DFT results

With PBEsol, we obtain for the band of the O-H stretch of hydrogen-bonded OH bonded to Si (one mode per cell) at the reacting site after the step In-O-H* + HfCl4 → In-O-HfCl3* + HCl (earlier: InMe3 binds at O-H and loses Me as CH4, then H2O replaces the grafted group's Me with OH, releasing CH4 (twice)) on Q³ α-cristobalite SiO₂(101) surface (4.9 SiOH nm⁻²) (cell area 1.6 nm²) (remark: such values missed their lab check in r2SCAN+rVV10; another conformer than in r2SCAN+rVV10; the product may have lower forms) a harmonic vibrational frequency of 2906 1/cm. With rev-vdW-DF2, we obtain for the band of the Si-N stretch of NH2 bonded to Si (2 modes per cell) at the reacting site before the step N-HfCl(NH2)2* + NH3 → N-Hf(NH2)3* + HCl (earlier: HfCl4 binds at N-H and loses Cl as HCl, then NH3 replaces the grafted group's Cl with NH2, releasing HCl (twice)) on β-Si3N4(0001) with 6.0 NH2 and 6.0 NH per nm² (1.5 nm² cell) (remark: such values missed their lab check in r2SCAN+rVV10; less sure, as it couples to atoms that were held) an intensity-weighted mean harmonic frequency of 816 1/cm.